DFT results

Compound  Space group  Functional  Calculated direct band gap [eV]
K2CuGa3Se6  C2/c  GGA-PBE  1.05
CsO12Se2Ta3  No. 164  r2SCAN0  5.36